Simulation summary

Q: What does optB88-vdW on rev-vdW-DF2 geometries give for an ordered monolayer of the carboxylic acid C7HF5O2 (R-COOH → RCOO* + ½ H2, R = pentafluorophenyl) on clean aluminum (111) surface (4.15 molecules/nm², 2 per cell) (remark: not checked against measurements; noisy by about 0.05 eV)?
A: The WF of the uncoated surface is 4.21 eV.

Q: What does optB88-vdW on rev-vdW-DF2 geometries give for an ordered monolayer of the phosphonic acid C12H27O3P (R-PO(OH)2 → RPO3H* + ½ H2, R = dodecyl) on clean platinum (111) surface (4.28 molecules/nm², 2 per cell) (remark: not checked against measurements; noisy by about 0.05 eV)?
A: The WF of the uncoated surface is 6.00 eV.

Task: estimate the optB88-vdW on rev-vdW-DF2 geometries result for an ordered monolayer of the thiol C10H5F17S (R-SH → RS* + ½ H2, R = 1H,1H,2H,2H-perfluorodecyl) on clean rhodium (111) surface (3.22 molecules/nm², 2 per cell) (remark: not checked against measurements; noisy by about 0.05 eV).
Answer: WF of the uncoated surface 5.46 eV

Q: What does BEEF-vdW on rev-vdW-DF2 geometries give for an ordered monolayer of the carboxylic acid C12H22O2 (R-COOH → RCOO* + ½ H2, R = undec-10-enyl) on clean tantalum (110) surface (3.72 molecules/nm², 2 per cell) (remark: not checked against measurements)?
A: The WF of the uncoated surface is 5.01 eV.

Q: What does BEEF-vdW on rev-vdW-DF2 geometries give for an ordered monolayer of the amine C6H7N (R-NH2 → RNH2*, R = phenyl) on clean copper (110) surface (4.46 molecules/nm², 2 per cell) (remark: not checked against measurements)?
A: The WF of the uncoated surface is 4.66 eV.

Q: What does optB88-vdW on rev-vdW-DF2 geometries give for an ordered monolayer of the phosphonic acid C11H26NO3P (R-PO(OH)2 → RPO3H* + ½ H2, R = 11-aminoundecyl) on clean nickel (111) surface (3.21 molecules/nm², 1 per cell) (remark: not checked against measurements; noisy by about 0.05 eV)?
A: The WF of the uncoated surface is 5.39 eV.

Task: estimate the rev-vdW-DF2 result for an ordered monolayer of the carboxylic acid C3H6O2 (R-COOH → RCOO* + ½ H2, R = ethyl) on bare Ir(111) (3.93 molecules per nm², 1 per cell) (remark: not checked against measurements).
Answer: WF of the uncoated surface 5.78 eV

Q: What does optB88-vdW on rev-vdW-DF2 geometries give for an ordered monolayer of the sulfonic acid C12H26O3S (R-SO3H → RSO3* + H*, R = dodecyl, H* on a surface anion) on adsorbate-free RuO2(110) (5.1 molecules/nm², 2 per cell) (remark: not checked against measurements; r2SCAN+rVV10's magnetism here may be an artefact; noisy by about 0.05 eV)?
A: The WF of the uncoated surface is 5.75 eV.

Q: What does BEEF-vdW on rev-vdW-DF2 geometries give for an ordered monolayer of the phosphonic acid C12H27O3P (R-PO(OH)2 → RPO3H* + ½ H2, R = dodecyl) on clean θ-TaN(0001) (Ta-terminated) (3.84 molecules/nm², 2 per cell) (remark: not checked against measurements)?
A: The WF of the uncoated surface is 5.25 eV.

Q: What does BEEF-vdW on rev-vdW-DF2 geometries give for an ordered monolayer of the carboxylic acid C7H6O2 (R-COOH → RCOO* + ½ H2, R = phenyl) on bare β-Mo2N(001) (3.69 molecules per nm², 2 per cell) (remark: not checked against measurements; r2SCAN+rVV10's magnetism here may be an artefact)?
A: The WF of the uncoated surface is 4.06 eV.

Task: estimate the optB88-vdW on rev-vdW-DF2 geometries result for an ordered monolayer of the phosphonic acid C12H27O3P (R-PO(OH)2 → RPO3H* + ½ H2, R = dodecyl) on bare CoSi2(111), ending in a Si-Co-Si trilayer (3.28 molecules per nm², 2 per cell) (remark: not checked against measurements; noisy by about 0.05 eV).
Answer: WF of the uncoated surface 5.31 eV

Q: What does optB88-vdW on rev-vdW-DF2 geometries give for an ordered monolayer of the alkyne C8H6 (R-C≡CH → RCC* + ½ H2, R = phenyl) on clean gold (111) surface (3.92 molecules/nm², 2 per cell) (remark: not checked against measurements; noisy by about 0.05 eV; without the herringbone reconstruction)?
A: The WF of the uncoated surface is 5.51 eV.

Q: What does rev-vdW-DF2 give for an ordered monolayer of the carboxylic acid C12H25NO2 (R-COOH → RCOO* + ½ H2, R = 11-aminoundecyl) on bare W(110) (3.54 molecules per nm², 1 per cell) (remark: not checked against measurements)?
A: The WF of the uncoated surface is 5.07 eV.

Task: estimate the r2SCAN+rVV10 on rev-vdW-DF2 geometries result for an ordered monolayer of the carboxylic acid C11H5F17O2 (R-COOH → RCOO* + ½ H2, R = 1H,1H,2H,2H-perfluorodecyl) on clean niobium (110) surface (2.61 molecules/nm², 1 per cell) (remark: not checked against measurements).
Answer: WF of the uncoated surface 4.68 eV

Task: estimate the optB88-vdW on rev-vdW-DF2 geometries result for an ordered monolayer of the amine C8H19N (R-NH2 → RNH2*, R = octyl) on clean tetragonal W2N(001) with the β-Mo2N structure (3.64 molecules/nm², 2 per cell) (remark: not checked against measurements; noisy by about 0.05 eV).
Answer: WF of the uncoated surface 4.23 eV

Q: What does optB88-vdW on rev-vdW-DF2 geometries give for an ordered monolayer of the thiol C6HF5S (R-SH → RS* + ½ H2, R = pentafluorophenyl) on bare Ag(111) (3.97 molecules per nm², 2 per cell) (remark: not checked against measurements; noisy by about 0.05 eV)?
A: The WF of the uncoated surface is 4.81 eV.

Task: estimate the BEEF-vdW on rev-vdW-DF2 geometries result for an ordered monolayer of the phosphonic acid C18H39O3P (R-PO(OH)2 → RPO3H* + ½ H2, R = octadecyl) on clean titanium (0001) surface (4.49 molecules/nm², 1 per cell) (remark: not checked against measurements; r2SCAN+rVV10's magnetism here may be an artefact).
Answer: WF of the uncoated surface 4.53 eV

Q: What does optB88-vdW on rev-vdW-DF2 geometries give for an ordered monolayer of the thiol C18H38S (R-SH → RS* + ½ H2, R = octadecyl) on clean ruthenium (0001) surface (3.97 molecules/nm², 1 per cell) (remark: not checked against measurements; noisy by about 0.05 eV)?
A: The WF of the uncoated surface is 5.32 eV.

Task: estimate the optB88-vdW on rev-vdW-DF2 geometries result for an ordered monolayer of the carboxylic acid C5H10O2 (R-COOH → RCOO* + ½ H2, R = butyl) on bare Re(0001) (3.81 molecules per nm², 1 per cell) (remark: not checked against measurements; noisy by about 0.05 eV).
Answer: WF of the uncoated surface 5.27 eV